Within a collision-limit estimate on r2SCAN-D4//PBE0-D3(BJ), the gas-phase reaction ZrI(OMe)3 → Zr(OMe)3 + I (remark: not checked against measurements) is found to have a log₁₀ of the upper-bound high-pressure-limit rate coefficient in s⁻¹ at 200 °C of -21.6, a log₁₀ of the upper-bound high-pressure-limit rate coefficient in s⁻¹ at 300 °C of -14.7 and a log₁₀ of the upper-bound high-pressure-limit rate coefficient in s⁻¹ at 400 °C of -9.9.

Y substituting for Al at the 180° domain wall on (10-10) in wurtzite AlN (IDB* in the zigzag orientation, -2% equibiaxial strain transverse to the polarization, 0 charge state, 92 Å² of boundary per defect) was studied in r2SCAN+rVV10, where its d_min(Y) at the lowest-energy domain-wall site equals 2.13 Å, its Bader charge on Y at the lowest-energy domain-wall site equals 1.94 e, its smallest Y bond length, lower-energy domain equals 2.13 Å and its Bader partial charge of the yttrium atom in its preferred domain equals 1.94 e.